At the transition-state theory on rev-vdW-DF2//r2SCAN+rVV10 level, the reaction [C5H4N]* + MoO2Cl2 → Cl* + [C5H4N]MoO2Cl* at a full inhibitor layer of pyridine (bound by pyridine → C5H4N* + H*; 3.8 per nm²) on clean C54-TiSi2(001) (1.57 nm² supercell, gas pressure 10 Pa) (remark: not checked against measurements; from a constrained structure, not a true saddle; the adsorbed precursor is ionized, so this holds only at about one per cell; the slab has a lower form; with estimated vibrations) shows a log10 of the rate constant of the reaction from the adsorbed state in s⁻¹ (400 °C) of 3.4.

According to transition-state theory on HSE06-D3(BJ)//r2SCAN+rVV10, the reaction [C6H5N]H* + MoO2Cl2 → [C6H5N]MoO2Cl* + HCl at a full inhibitor layer of aniline (bound by aniline → C6H6N* + H*; 1.4 per nm²), less one molecule per cell, on dried amorphous SiO2, with strained, exposed Si and 1.4 free OH per nm² (1.45 nm² cell, gas at 10 Pa) (remark: not checked against measurements; its electronic state is in doubt; one patch of a glass that a learned potential made; the slab has a lower form; with estimated vibrations) has a log10 of the rate constant of the reaction from the adsorbed state in s⁻¹ (400 °C) of 3.7.

According to transition-state theory on rev-vdW-DF2//r2SCAN+rVV10, the reaction N-H* + Mo(MeCp)(CO)2(NO) → N-Mo(CO)2(NO)* + MeCpH (Mo(MeCp)(CO)2(NO) = dicarbonyl(methylcyclopentadienyl)(nitrosyl)molybdenum) at a full inhibitor layer of acetylacetone (enol) (bound by Hacac + NH2* → C5H7O2* + NH3; 3.4 per nm²), less one molecule per cell, on amorphous Si3N4 with 4.3 NH2 and 4.3 NH per nm² (1.16 nm² cell, gas at 10 Pa) (remark: not checked against measurements; an unconfirmed saddle; its edge-sharing tetrahedra may be unusually reactive; one patch of a glass that a learned potential made; the slab has a lower form; with estimated vibrations) has a log10 of the rate constant of the reaction from the adsorbed state in s⁻¹ (250 °C) of -12.6.

At the transition-state theory on rev-vdW-DF2//r2SCAN+rVV10 level, the reaction Ru(dmpd)2 → Ru(dmpd)* + dmpd* (Ru(dmpd)2 = bis(2,4-dimethylpentadienyl)ruthenium) on amorphous HfO2 with 6.7×10¹⁴ OH/cm² (1.19 nm² supercell, gas pressure 10 Pa) (remark: this method missed its lab check on sticking probabilities; a lower path may exist; crowded by its periodic images; one patch of a glass that a learned potential made; other bonds change too; the saddle may be that of another motion; with estimated vibrations) shows a log10 of the rate constant of the reaction from the adsorbed state in s⁻¹ (250 °C) of -16.9.